{"compound": "Se2 Te1 Th1", "space_group": "#63", "method": "vdW-DF-cx", "net magnetization [μ_B/atom]": 0.0}
{"compound": "HfB", "space_group": "Cmcm", "method": "r²SCAN", "net magnetization [μ_B/atom]": 0.0}
{"compound": "LiMoOBrF4", "space_group": "P1", "method": "rev-vdW-DF2", "net magnetization [μ_B/atom]": 0.0}
{"compound": "Li2Zn2InGaP4", "space_group": "Pmm2", "method": "r²SCAN", "net magnetization [μ_B/atom]": 0.0}
{"compound": "Fe3 Sn2 Zn1", "space_group": "#191", "method": "r²SCAN", "net magnetization [μ_B/atom]": 0.0}
{"compound": "As4 O6 S6", "space_group": "#166", "method": "HSE06+D3", "net magnetization [μ_B/atom]": 0.0}
{"compound": "quicksilver", "space_group": "#71", "method": "r²SCAN", "net magnetization [μ_B/atom]": 0.0}
{"compound": "MoReGe3As", "space_group": "Cm", "method": "r²SCAN", "net magnetization [μ_B/atom]": 0.0}
{"compound": "C3 Sc4", "space_group": "#220", "method": "r²SCAN", "net magnetization [μ_B/atom]": 0.0}
{"compound": "MoBO3", "space_group": "R-3c", "method": "HSE06", "net magnetization [μ_B/atom]": 0.0}
{"compound": "B1 Be2 Co2", "space_group": "#164", "method": "PBEsol", "net magnetization [μ_B/atom]": 0.0}
{"compound": "As1 Gd2 O2", "space_group": "#2", "method": "r²SCAN", "net magnetization [μ_B/atom]": 0.0}
{"compound": "Mn1 Pt2 Si2 Ti1", "space_group": "#31", "method": "r²SCAN", "net magnetization [μ_B/atom]": 0.5}
{"compound": "Ba6 Gd2 Mo3 O18", "space_group": "#148", "method": "r²SCAN", "remark": "the magnetic order is undecided", "net magnetization [μ_B/atom]": 0.5}
{"compound": "pyrochlore Bi2Sn2O7", "space_group": "Fd-3m", "method": "HSE06", "net magnetization [μ_B/atom]": 0.0}
{"compound": "C16 Li1 Na2 Te1", "space_group": "#166", "method": "r²SCAN", "net magnetization [μ_B/atom]": 0.0}
{"compound": "As3 Ga5 S3", "space_group": "#25", "method": "r²SCANh", "net magnetization [μ_B/atom]": 0.0}
{"compound": "Mo1 Na1 O2", "space_group": "#2", "method": "HSE06", "net magnetization [μ_B/atom]": 0.0}
{"compound": "aluminium monoselenide", "space_group": "#194", "method": "r²SCAN+rVV10", "net magnetization [μ_B/atom]": 0.0}
{"compound": "Au4 Ga3 In1 O8", "space_group": "#194", "method": "r²SCAN", "net magnetization [μ_B/atom]": 0.0}
{"compound": "CsMo3S3", "space_group": "P63/m", "method": "r²SCAN", "net magnetization [μ_B/atom]": 0.0}
{"compound": "N8 Sc7 Ti1", "space_group": "#225", "method": "r²SCAN", "net magnetization [μ_B/atom]": 0.0}
{"compound": "Rh1 Te1 Y1", "space_group": "#216", "method": "r²SCAN", "net magnetization [μ_B/atom]": 0.0}
{"compound": "SiAs4S8", "space_group": "I-4", "method": "r²SCAN+rVV10", "net magnetization [μ_B/atom]": 0.0}
{"compound": "Ba1 Cs1 Hf1 Nb1 O6", "space_group": "#216", "method": "r²SCAN", "net magnetization [μ_B/atom]": 0.0}
{"compound": "ordered Ga0.5Al0.5F3", "space_group": "#148", "method": "r²SCAN", "net magnetization [μ_B/atom]": 0.0}
{"compound": "Li4LuSc3C2O4", "space_group": "C2/m", "method": "r²SCAN", "net magnetization [μ_B/atom]": 0.0}
{"compound": "Cd1 Ge1 Sn2 Te5 Zn1", "space_group": "#160", "method": "r²SCAN", "net magnetization [μ_B/atom]": 0.0}
{"compound": "Mn2 N1 Se1", "space_group": "#63", "method": "r²SCAN", "remark": "the magnetic order is undecided", "net magnetization [μ_B/atom]": 0.0}
{"compound": "Ag2CdGeO4", "space_group": "Pmn21", "method": "r²SCAN", "net magnetization [μ_B/atom]": 0.0}
{"compound": "Y2ThSi12O4", "space_group": "R-3m", "method": "r²SCAN", "net magnetization [μ_B/atom]": 0.0}
{"compound": "Al1 Ga1 O5 Sn1", "space_group": "#8", "method": "r²SCAN", "net magnetization [μ_B/atom]": 0.0}